MoO2Cl2 adsorbed on a full inhibitor layer of butylsilane (bound by SiH3(nBu) + H* → SiC4H11* + H2; 2.7 per nm²) on amorphous Al2O3 surface with an OH density of 7.2 nm⁻² (in-plane cell area 1.11 nm², pressure of the gas 10 Pa) was studied in transition-state theory on optB88-vdW//r2SCAN+rVV10 (remark: not checked against measurements; one patch of a glass that a learned potential made; the slab has a lower form; with estimated vibrations), where its log10 of the equilibrium fractional coverage by the intact molecule, ignoring reactions (400 °C) equals -7.8.

Within transition-state theory on optB88-vdW//r2SCAN+rVV10, tricarbonyl(trimethylenemethane)ruthenium adsorbed on a full inhibitor layer of (dimethylamino)trimethylsilane (bound by SiMe3(NMe2) + H* → SiC3H9* + C2H7N; 2.8 per nm²), less one molecule per cell, on hydroxylated wurtzite ZnO(0001) (5.6 bridging OH/nm²) (in-plane cell area 1.44 nm², pressure of the gas 10 Pa) (remark: not checked against measurements; the polar slab has an unscreened field; with estimated vibrations) is found to have a log10 of the equilibrium fractional coverage by the intact molecule, ignoring reactions (250 °C) of -4.9.